Simulation summary

Task: estimate the SevenNet-l3i5 (machine-learned potential) result for Ba₄SbBr₅ (C2/m, monoclinic).
Answer: average volume per atom 42.8 Å³ per atom